When C_W in WSi2(112) (tetragonal, Si-terminated, site depth 5.1 Å) (relaxed C position: off-site) is calculated with BEEF-vdW on rescaled rev-vdW-DF2 geometries (remark: the same calculation in rev-vdW-DF2 missed its lab check on pure metals; metastable, as a structure with a displaced host atom lies lower), the C-on-W formation energy E_form (chemical potentials: gas-phase CH4 − 2 H2 for C, elemental solid for W) is 6.53 eV.
When an O atom (bonded to 4 Zn; 3.24 Å from the defect) at an O vacancy (charge 0; the missing O was bonded to 1 Ga and 3 Zn; nearest metals Zn at 1.5 Å, Ga at 1.7 Å, Zn at 2.0 Å, Zn at 3.1 Å and Zn at 3.2 Å) in amorphous Ga-Zn-O with Ga:Zn = 1:2 is calculated with LAK on r2SCAN geometries (remark: such values missed their lab check; a learned potential made the glass), the ¹⁷O quadrupole coupling C_Q (eQV_zz/h) is 1.73 MHz.
When a C atom (in C14H16Ru; bonded to 3 C and Ru; one of 2 alike) of reacted Ru(EtCp)2 (split into C14H16Ru (on Ru) and 2 × H (on Ru)) on bare Ru(0001) slab (coverage = 0.99/nm2) is calculated with r2SCAN ΔSCF on r2SCAN+rVV10 geometries (remark: not checked against measurements; other products may be lower; the hole is probably overscreened in this small cell), the core-level C 1s binding-energy shift (relative to C bonded to 3 C and Ru in gaseous Ru(EtCp)2, after adding the adsorbate-free surface's work function) is 0.15 eV and the final-state (screening) part of the C 1s shift (relative to C bonded to 3 C and Ru in gaseous Ru(EtCp)2, after adding the adsorbate-free surface's work function) is -1.81 eV.
When a self-trapped hole center in the peroxide configuration (q = +2) in amorphous In-Ga-Zn oxide (4:2:3 cation ratio) (in a few-Å radius around an O site at the VB edge, original nearest neighbors Zn 1.93 Å, Zn 2.02 Å, In 2.06 Å) is calculated with HSE06 (relaxed in HSE06) (remark: a learned potential made the glass; not checked against measurements, and a related check on crystals missed; one site in one model), the defect correlation energy U_eff is -0.25 eV.
We ran r2SCAN+rVV10 on a freestanding HfO2 membrane with (101) faces and 8 cation layers, derived from the polar oIII polymorph (Pca2_1) (polarization along c, fluorine substituted for oxygen 2:1 on both surfaces, 3 O replaced per surface per 36 Å² cell) (remark: not checked against measurements; includes the effect of the field from its faces' net charge; it may have no barrier to the lower form; only metastable) and found that its excess stress per surface in the direction of the 5.01 Å cell edge (positive values tensile) is 0.41 N/m, its surface excess stress per side of the slab, at right angles to the 5.01 Å cell axis (negative if compressive) is 0.05 N/m and its unsigned excess shear stress τ per film face along the cell's 5.01 Å side is 0.52 N/m.
We ran DFT-r2SCAN on TiSi2 (Fddd) (C54 structure, axes b < a < c, in tension along [100], other stresses relaxed) and found that its volumetric strain at a tensile strain of 11.2% is 10.1 %, its volumetric strain at a tensile strain of 11.6% is 10.4 %, its volumetric strain at a tensile strain of 11.9% is 10.6 %, its volumetric strain at a tensile strain of 12.2% is 10.9 % and its volumetric strain at a tensile strain of 12.5% is 11.1 %.
When rock salt lutetium monotelluride (Fm-3m) (crystal structure from r2SCAN) is calculated with PBEsol + Boltzmann transport with a constant mean free path (remark: the same calculation in r2SCAN missed its lab check; without dispersion, so weakly bound layers or chains may lie too far apart; the lattice has imaginary phonons at 295 K in one or more functionals), the 295 K ordinary Hall coeff. (low field, − for electrons, + for holes) is -2.58 ×10⁻¹⁰ m³/C.
We ran RPBE//rev-vdW-DF2 on the elementary step cyclo-CH(O)CHCHCHCH* → (Cp)* + O* over Mo(111) (remark: not checked against measurements) and found that its reaction energy relative to isolated adsorbed species, without coadsorbate interactions is -1.38 eV.
When the aqueous oxidation of the Si-Si bond of Si(OH)-Si across the dimer of a nine-atom cage cut from Si(100) and capped with H (a cluster model of silicon) by peracetic acid (microsolvated by 3 additional H2O, c(etchant) = 1 mol/L, oxidation in multiple steps) is calculated with LC-ωPBE-D3(BJ)/SMD//B3LYP-D4 (remark: this method missed its lab check; in ωB97M-V/SMD it lies below a neighboring minimum, so is no barrier from that side), the free energy of TS1 (Si–O formation with H transfer) relative to the isolated reactants at 25 °C is 76.0 kJ mol⁻¹.
When indium as a solute on the (111) face of palladium (Fm-3m) (unreconstructed vicinal (557), A-type steps, 13.4 Å terraces, In substituting for a step-edge Pd atom, one per 8.2 Å of step length) is calculated with DFT-PBEsol, the vertical distance above the unrelaxed step edge is 0.02 angstrom, the lateral offset from the unrelaxed step edge toward the lower terrace is -0.04 angstrom and the shortest In-Pd interatomic distance is 2.74 angstrom.
When an isolated pair of neutral Na and Cs atoms (lowest electronic state found, relative to the separate atoms) is calculated with scalar-relativistic ωB97M-V (remark: not checked against measurements), the two-body interaction energy at 3.25 Å separation is -0.541 eV.
When the arsenic-chlorine pair (As(Si)–Cl(i)) in diamond cubic elemental silicon (lowest-energy structure taken separately for each charge) is calculated with DFT-r2SCAN (remark: the pair may not be bound), the minimum eigenvalue of the elastic dipole tensor P(q = +2), electron chemical potential at the VBM (positive for a defect that expands the host) is 6.5 eV, the middle eigenvalue of the elastic dipole tensor, charge state +2, EF at the valence band maximum (positive for lattice expansion) is 8.2 eV and the maximum principal elastic dipole, charge +2, EF − E_VBM = 0 (positive for expansion) is 28.4 eV.
We ran DFT-r2SCAN on O vacancy (V_O) in an MIM stack of amorphous HfO2 with Ru(0001) electrodes (3-fold Hf-coordinated site in a-HfO2, 9.3 Å from the electrode's outermost plane at interface 1, 10.5×10¹³ cm⁻²) (remark: one site in one model; includes a wider rearrangement of the stack; a lone defect's would differ; not checked against measurements) and found that its E^f at EF of the metal electrode, vs. O2 molecules is 3.57 eV, its E_scav(O), this site → interstitial in the electrode interior (negative = exothermic) is 4.49 eV and its interface segregation energy of O from this site, nearer interface (negative if favourable) is -0.08 eV.
When the gas-phase ion-pair formation e⁻ + P(NMe2)2 → P(NMe2)⁺ + NMe2⁻ + e⁻ is calculated with CCSD(T)//ωB97X-D3(BJ) (remark: not checked against measurements), the thermochemical onset at 0 K is 9.08 eV.
We ran DD-RSH-CAM on gold in an interstitial position (Au(i)) in IGZO (R3m) (remark: a lower state may be missing; the guest may have taken a host atom's site; spin-orbit coupling matters here, and is left out; less sure for a partly filled d or f shell; the host's gap may be too wide; this method missed its lab check) and found that its transition level ε(3+/+) measured from the VBM is 1.93 eV and its transition level ε(3+/+) measured down from the CBM is 2.53 eV.
We ran DFT-PBEsol on a single rhodium adatom at a close-packed step of W(110) and found that its relative energy of the lower-edge step site (terrace = 0) is -0.188 eV.